r²SCAN run on NiAl3 (No. 62), arsenic atom occupying an aluminum lattice site (3-fold site), 1 in 24 finished: substitutional energy = 0.9 eV
r²SCAN run on CrB-type NbB, sulfur atom occupying a boron lattice site, 1 in 14 finished: substitutional energy = 2.0 eV
GGA-PBEsol run on ZnIn3AsSe4 (No. 1), hafnium atom occupying an indium lattice site (site 2 of 3), 1 in 12 finished: substitutional energy = 0.0 eV
GGA-PBEsol run on ScTl2SbTe4 (No. 10), lead atom occupying a thallium lattice site (site 1 of 2), 1 in 8 finished: substitutional energy = 0.5 eV
GGA-PBEsol run on K2SrBe2F8 (R-3m), Li substituting for Be, 1 in 8 finished: substitutional energy = 5.4 eV
SevenNet-l3i5 (machine-learned potential) run on In4NP2As (P1), Fe substituting for In (site 3 of 4), 1 in 16 finished: substitutional energy = 1.0 eV
DFT-LDA run on Pb2ZrNbO6 (R3m), Bi substituting for Pb (site 1 of 2), 1 in 8 (remark: doubtful: it includes the strain energy of another functional's geometry) finished: substitutional energy = 1.6 eV
r2SCAN+rVV10 run on TiNi2Si3 (No. 139), zinc atom occupying a nickel lattice site (5-fold site), 1 in 16 (remark: doubtful: it includes the strain energy of another functional's geometry) finished: substitutional energy = 2.8 eV
r²SCAN run on Cu2ZrTe3 (No. 12), bromine atom occupying a tellurium lattice site (next to 2 Cu and 2 Zr), 1 in 12 finished: substitutional energy = 0.0 eV
GGA-PBEsol run on orthorhombic MgSiO3 perovskite, copper atom occupying a magnesium lattice site, 1 in 8 finished: substitutional energy = 5.5 eV
rSCAN run on Mo4AlGeC2 (No. 187), lead atom occupying a germanium lattice site, 1 in 4 (remark: doubtful: it includes the strain energy of another functional's geometry) finished: substitutional energy = 1.5 eV
OFR2 run on AgAsO3 (No. 148), lithium atom occupying a silver lattice site, 1 in 8 (remark: doubtful: it includes the strain energy of another functional's geometry) finished: substitutional energy = -3.2 eV
OFR2 run on In2AlAs3 (No. 6), tin atom occupying an aluminum lattice site (site 1 of 2), 1 in 4 (remark: doubtful: it includes the strain energy of another functional's geometry) finished: substitutional energy = 1.4 eV
rev-vdW-DF2 run on HfZr3S7Se (P3m1), Nb substituting for Zr (site 1 of 3), 1 in 9 finished: substitutional energy = 2.1 eV
PET-MAD-S 1.6 (machine-learned potential) run on 1T-ZrTe2, tantalum atom occupying a zirconium lattice site, 1 in 9 (remark: doubtful: it includes the strain energy of another functional's geometry) finished: substitutional energy = 2.2 eV
GGA-PBEsol run on Cr3Si-type Nb3Rh, manganese atom occupying a niobium lattice site, 1 in 24 finished: substitutional energy = 0.5 eV